PET-OMat-S (machine-learned potential) gives ordered HgSn0.5Ge0.5P2 (I-4, no. 82) a softest optical mode frequency at q = 0 (negative if unstable) of 34.56 cm-1.